First-principles data

Crystal & Symmetry & Functional & Calculated band-gap energy [eV] \\
\hline
trigonal Cu$_2$MgS$_2$ & P-3m1, #164 & hybrid DFT (HSE06) & 2.2 \\
monoclinic AgHgSI & P2/m, #10 & r2SCAN+rVV10 & 1.4 \\